Computed values

Within r2SCAN+D3(BJ), monoclinic SrCa3Pd4Cu2Ge6 (Cm) (remark: doubtful: it includes the strain energy of another functional's geometry) is found to have a formation energy of -0.64 eV per atom.
V3Pd6Cu2Ag (Cmmm) was studied in PET-MAD-S 1.6 (machine-learned potential), where its formation energy equals -0.20 eV per atom.